DFT results

the first transition state in the aqueous oxidation of the Si-Si bond of Si(SiH3)2(OH)-SiH3 (a cluster model of silicon) by H2SO5, 3 further explicit waters, etchant at 1 mol/L, its parts already together, multistep oxidation; at this point: Si-O forms and H transfer / ωB97M-V/SMD//B3LYP-D4 / Wiberg bond index (WBI) for the Si-Si bond to the departing group: 0.94 / intrinsic atomic orbital (IAO) charge on the Si center: 0.56 e / q<sub>IAO</sub>(leaving Si): 0.37 e / WBI(Si–O, forming): 0.25
the second transition state in the aqueous oxidation of the Si-Si bond of SiH(GeH3)(SiH3)-SiH3 (a cluster model of SiGe) by H2O2, 3 further explicit waters, etchant at 1 mol/L, multistep oxidation; at this point: Si-O forms, Si-Si breaks, O-O breaks and H transfer / ωB97M-V/SMD//B3LYP-D4 / Wiberg bond index (WBI) for the Si-Si bond to the departing group: 0.74 / intrinsic atomic orbital (IAO) charge on the Si center: 0.04 e / q<sub>IAO</sub>(leaving Si): 0.64 e / WBI(Si–O, forming): 0.15
first intermediate in the aqueous cleavage of the Si-Si bond of SiH-Si under the dimer of a nine-atom cage cut from Si(100) and capped with H (a cluster model of silicon) by OH⁻, 3 further explicit waters, etchant at 1 mol/L, associative path; at this point: adduct / ωB97M-V/SMD//B3LYP-D4 / Wiberg bond index (WBI) for the Si-Si bond to the departing group: 0.95 / intrinsic atomic orbital (IAO) charge on the Si center: 0.43 e / q<sub>IAO</sub>(leaving Si): 0.19 e / Wiberg bond index of the newly formed Si–O bond: 0.39
the transition state in the aqueous oxidation of the Si-Si bond of Si(OH)3-SiH3 (a cluster model of silicon) by Br2, 3 further explicit waters, etchant at 1 mol/L, one-step oxidation; at this point: 2 Si-Br bonds form, Si-Si breaks and Br-Br breaks / ωB97M-V/SMD//B3LYP-D4 / Wiberg bond index (WBI) for the Si-Si bond to the departing group: 0.61 / intrinsic atomic orbital (IAO) charge on the Si center: 1.63 e / q<sub>IAO</sub>(leaving Si): 0.27 e / WBI(Si–Br, forming): 0.15
the transition state in the aqueous cleavage of the Si-Si bond of Si(SiH3)F2-SiH3 (a cluster model of silicon) by HF, no further explicit waters, etchant at 1 mol/L, direct path with no adduct; at this point: Si-F forms, Si-Si breaks and H transfer / ωB97M-V/SMD//B3LYP-D4 / Wiberg bond index (WBI) for the Si-Si bond to the departing group: 0.45 / intrinsic atomic orbital (IAO) charge on the Si center: 1.35 e / q<sub>IAO</sub>(leaving Si): 0.50 e / WBI(Si–F, forming): 0.22
first transition state in the aqueous oxidation of the Si-Si bond of Si(OH)2-Si on an edge of a ten-atom cage cut from silicon and capped with H, as on a (100) face (a cluster model of silicon) by H2O2, 3 further explicit waters, etchant at 1 mol/L, multistep oxidation; at this point: Si-O forms and H transfer / ωB97M-V/SMD//B3LYP-D4 / Wiberg bond index (WBI) for the Si-Si bond to the departing group: 0.86 / intrinsic atomic orbital (IAO) charge on the Si center: 1.19 e / q<sub>IAO</sub>(leaving Si): -0.06 e / WBI(Si–O, forming): 0.33
first transition state in the aqueous cleavage of the Si-Si bond of Si(OH)3-SiH3 (a cluster model of silicon) by HF with H3O⁺, 3 further explicit waters, etchant at 1 mol/L, its parts already together, associative path; at this point: Si-F forms and H transfer / ωB97M-V/SMD//B3LYP-D4 / Wiberg bond index (WBI) for the Si-Si bond to the departing group: 0.91 / intrinsic atomic orbital (IAO) charge on the Si center: 1.51 e / q<sub>IAO</sub>(leaving Si): 0.33 e / WBI(Si–F, forming): 0.24
second transition state in the aqueous oxidation of the Si-Si bond of Si(OH)-Si across the dimer of a nine-atom cage cut from Si(100) and capped with H (a cluster model of silicon) by HO2⁻, 3 further explicit waters, etchant at 1 mol/L, multistep oxidation; at this point: Si-O forms, Si-Si breaks, O-O breaks and H transfer / ωB97M-V/SMD//B3LYP-D4 / Wiberg bond index (WBI) for the Si-Si bond to the departing group: 0.65 / intrinsic atomic orbital (IAO) charge on the Si center: 0.81 e / q<sub>IAO</sub>(leaving Si): -0.03 e
first transition state in the aqueous oxidation of the Si-Si bond of Si(SiH3)(OH)2-SiH3 (a cluster model of silicon) by H2O2 with NH3, 3 further explicit waters, etchant at 1 mol/L, its parts already together, multistep oxidation; at this point: Si-O forms / ωB97M-V/SMD//B3LYP-D4 / Wiberg bond index (WBI) for the Si-Si bond to the departing group: 0.92 / intrinsic atomic orbital (IAO) charge on the Si center: 1.07 e / q<sub>IAO</sub>(leaving Si): 0.32 e / WBI(Si–O, forming): 0.18
intermediate in the aqueous cleavage of the Si-Si bond of Si(AsH2)(SiH3)(OH)-SiH3 (a cluster model of silicon with arsenic) by HF, 3 further explicit waters, etchant at 1 mol/L, associative path; at this point: adduct / ωB97M-V/SMD//B3LYP-D4 / Wiberg bond index (WBI) for the Si-Si bond to the departing group: 0.93 / intrinsic atomic orbital (IAO) charge on the Si center: 0.87 e / q<sub>IAO</sub>(leaving Si): 0.32 e / Wiberg bond index of the newly formed Si–F bond: 0.39
first transition state in the aqueous cleavage of the Si-Si bond of Si(SiH3)(PH2)(OH)-SiH3 (a cluster model of silicon with phosphorus) by OH⁻, 3 further explicit waters, etchant at 1 mol/L, associative path; at this point: Si-O forms / ωB97M-V/SMD//B3LYP-D4 / Wiberg bond index (WBI) for the Si-Si bond to the departing group: 0.94 / intrinsic atomic orbital (IAO) charge on the Si center: 0.72 e / q<sub>IAO</sub>(leaving Si): 0.36 e / WBI(Si–O, forming): 0.16
third transition state in the aqueous oxidation of the Si-Si bond of SiH2(OH)-SiH2OH (a cluster model of silicon) by H2O2, 3 further explicit waters, etchant at 1 mol/L, multistep oxidation; at this point: 2 Si-O bonds form, Si-Si breaks, O-O breaks and 2 H transfers / ωB97M-V/SMD//B3LYP-D4 / Wiberg bond index (WBI) for the Si-Si bond to the departing group: 0.67 / intrinsic atomic orbital (IAO) charge on the Si center: 0.91 e / q<sub>IAO</sub>(leaving Si): 0.89 e / WBI(Si–O, forming): 0.10